| Formula | Case | Theory | Remark | ¹¹⁵In NQCC (C_Q) [MHz] |
|---|---|---|---|---|
| low-density amorphous InGaZnO4 (5.53 g/cm³) | In atom (bonded to 6 O; 3.56 Å from the defect) at an O vacancy (charge +2; the missing O was bonded to 3 In; nearest metals In at 2.3 Å, In at 2.4 Å, In at 3.0 Å, Ga at 3.5 Å and In at 3.6 Å) | HSE06 on r2SCAN geometries | such values missed their lab check, which had only other elements; a learned potential made the glass; includes a lasting rearrangement of the glass | -208 |